Simulation summary

cubic CoAl (space group Pm-3m, #221), random distribution of interstitial carbon, 11.8 per 100 lattice sites, begun with parallel moments | GGA-PBEsol (remark: a cell changed shape, which a film might not allow; not fully relaxed) | RMS atomic displacement from lattice sites 0.21 Å | largest principal strain against the perfect crystal at equal volume, in any cell, uncertain by up to 2 points 3.9 % | mean number of aluminum neighbours around an interstitial 3.6 | mean number of cobalt neighbours around an interstitial 2.2
cubic Mo (space group Im-3m, #229), Ni randomly substituted for Mo, 3.0 per 100 lattice sites | GGA-PBEsol | RMS atomic displacement from lattice sites 0.03 Å | largest principal strain against the perfect crystal at equal volume, in any cell, uncertain by up to 2 points 0.1 %